Computed values

Task: estimate the hybrid DFT (HSE06) result for Cu3(CO3)2(OH)2 (P21/c).
Answer: maximum absolute local magnetic moment on Cu (atomic-sphere integration) 0.76 Bohr magnetons

Task: estimate the hybrid DFT (HSE06) result for In2MnF8 (C2/m, no. 12).
Answer: maximum absolute local magnetic moment on Mn (atomic-sphere integration) 4.17 Bohr magnetons